Task: estimate the harmonic transition-state theory on RPBE//rev-vdW-DF2 result for cyclo[CH2CH2CH2CH2CH]_ads → cyclo[CH2CH2CH2CHCH]_ads + H_ads at the ruthenium (0001) surface.
Answer: log10(k_f/s⁻¹) at 200 °C 12.3, log10(k_f/s⁻¹) at 300 °C 12.5, log10(k_f/s⁻¹) at 400 °C 12.6 and log10 of the reverse rate coefficient in s⁻¹ per surface site at 300 °C, for unit coverages of the reacting species 6.9

Q: What does harmonic transition-state theory on rev-vdW-DF2 give for the reaction SiIN(C(CH3)(NCH3))(CH3)* → Me-amd* + SiI* on Ni/Si-terminated NiSi(111) (Me-amd: N,N'-dimethylacetamidinate) (remark: this method missed its lab check on barriers; the surface itself rearranges; a lower path, on which other bonds change too, may exist)?
A: The log10(k_f/s⁻¹) at 200 °C is 7.0, the log10(k_f/s⁻¹) at 300 °C is 7.9, the log10(k_f/s⁻¹) at 400 °C is 8.5 and the log10 of the reverse rate coefficient in s⁻¹ per surface site at 300 °C, for unit coverages of the reacting species is 0.9.